{"compound": "clean (-111) face of HfO2 in the monoclinic phase", "system": "surface Hf atom (bonded to 6 O, and to S of the adsorbate; 1.1 Å below the adsorbate-free surface's top heavy atom) beside intact adsorbed EtSH, surface coverage 0.76 nm⁻²", "method": "r2SCAN ΔSCF on r2SCAN+rVV10 geometries", "remark": "its lab check passed, but had no case like this; at best metastable, as a reacted form is lower; less sure for a transition metal in a compound", "core-level Hf 4f7/2 binding-energy shift (relative to the substrate's own line) [eV]": 0.15, "initial-state part of the Hf 4f7/2 shift (relative to the substrate's own line) [eV]": 0.16, "final-state (screening) part of the Hf 4f7/2 shift (relative to the substrate's own line) [eV]": -0.01}